Simulation summary

Crystal, Space group, Case, Method, E_surf [J/m2]
Cr₄AuGaC₂, P-6m2, "(11-20) surface plane, t_film = 5.7 Å", MACE-MPA-0 (machine-learned potential), 2.06
rutile MoO₂, -, "(101) surface plane, t_film = 5.2 Å", PET-OMat-S (machine-learned potential), 1.34